Simulation summary

hybrid DFT (HSE06) run on Ba2Ca2Ag3AuBi4 [Cm] (remark: doubtful: it includes the strain energy of another functional's geometry) finished: energy relative to the composition-weighted average of BaCaAu2Bi2 and BaCaAg2Bi2 in their P-3m1 forms = -1.158 meV/atom